First-principles data

Calculations on zinc-blende tantalum carbide (+6.75% shear strain between [001] and [110]) with GGA-PBEsol yield an electronic density of states near the Fermi level (within about 0.2 eV) of 0.373 states/eV per atom, a ⟨vF⟩ of 6.743 10⁵ m/s, an E_strained − E_unstrained of 17.40 meV atom⁻¹ and a tangential stress of 5.902 GPa.

With GGA-PBEsol, we obtain for Sr2TaSnO6 (P4/mmm) an atomic volume of 14 Å³ per atom.